First-principles data

trigonal CdTlAsBr$_6$ (space group P312), neutral Br self-interstitial, 27-atom host supercell | hybrid DFT (HSE06) | computed width of the largest electronic gap close to E$_F$ 2.869 eV | computed E$_{gap}$ (HOMO-LUMO) 0.000 eV
rhombohedral NiPdPtFe (space group R3m) | DFT (PBEsol) | polycrystalline longitudinal sound velocity 5.136 km s⁻¹ | isotropic aggregate V$_S$ 2.675 km s⁻¹ | Debye temperature Θ$_D$ from the average sound velocity 377.8 K
Ba2Al (space group P-62m), Sn substituting for Al (3-fold site), 11.1% Sn | r2SCAN+SOC | electronic DOS in a window of about ±0.4 eV centered on the Fermi energy 1.093 states/eV per atom
monoclinic Sr$_6$As$_2$PAt$_3$ (space group C2/m) | hybrid DFT (HSE06) | computed electronic band gap 2.20 eV
WAl5 (space group P-1), neutral W-on-Al antisite (next to 9 Al and 3 W), 36-atom cell | DFT (PBEsol) | electronic DOS in a window of about ±0.4 eV centered on the Fermi energy 0.285 states/eV per atom
monoclinic VHfSi$_2$O$_7$ (space group C2) | HLE17 | computed width of the largest electronic gap close to E$_F$ 2.416 eV | computed E$_{gap}$ (HOMO-LUMO) 2.416 eV
orthorhombic MgAu$_2$Pd$_3$ (space group Cmmm) | DFT (r2SCAN) | formation energy -0.37 eV per atom
tetragonal Np (space group P4/nmm) | DFT (r2SCAN) (remark: doubtful) | average electron speed at the Fermi level 2.333 10⁵ m/s
orthorhombic FeCu$_2$SiSe$_4$ (space group Fmm2) | SOGGA11 (remark: not the ground state) | electronic DOS in a window of about ±0.4 eV centered on the Fermi energy 0.421 states/eV per atom | spin polarisation near the Fermi level -50.85 % | maximum local spin moment 3.183 μ_B
hexagonal Sc$_5$Si$_3$ (space group P6$_3$/mcm), Cd substituting for Sc (15-fold site), 1-in-20 replacement | DFT (PBEsol) | electronic DOS in a window of about ±0.4 eV centered on the Fermi energy 0.682 states/eV per atom
monoclinic Hf$_2$S$_3$Se (space group Pm), 2D sheet, 4 monolayers | optB88-vdW (remark: doubtful) | electron affinity (EA) 5.28 eV
orthorhombic NiYO$_3$ (space group Pnma), (100) surface, slab thickness = 5.5 Å | hybrid DFT (HSE06) (remark: doubtful: it includes the strain energy of another functional's geometry) | surface energy 1.13 J m⁻²
tetragonal AuZr$_8$ (space group I4/mmm), (110) surface, slab thickness = 13.5 Å | PET-MAD-S 1.6 (machine-learned potential) | surface energy 1.87 J m⁻²
triclinic In$_8$AgCu$_3$Au$_2$ (space group P1) | r2SCAN+D3(BJ)-ATM (remark: doubtful: it includes the strain energy of another functional's geometry) | formation energy referenced to the C2/m phases of AuAg$_2$In$_4$ and AuCu$_2$In$_4$ 9.166 meV per atom
rhombohedral InAu$_2$Ba (space group R-3m), Sr substituting for Ba, 1-in-8 replacement | DFT (r2SCAN) | electronic DOS in a window of about ±0.4 eV centered on the Fermi energy 0.510 states/eV per atom
orthorhombic Cu$_5$Rh (space group Cmmm), (100) surface, slab thickness = 3.7 Å | DFT (r2SCAN) | surface energy 1.89 J m⁻²